Crystal; Space group; System; Method; Lattice thermal conductivity along the a axis [W/m·K]; Lattice thermal conductivity along the b axis [W/m·K]; Lattice thermal conductivity κl in the c direction [W/m·K]
MgTiNi2Sb2; I-42d; at 600 K; r²SCAN; 5.2; 5.2; 5.0
CaWO₄; P2/c, monoclinic; absolute temperature 600 K; r²SCAN; 1.9; 1.2; 2.4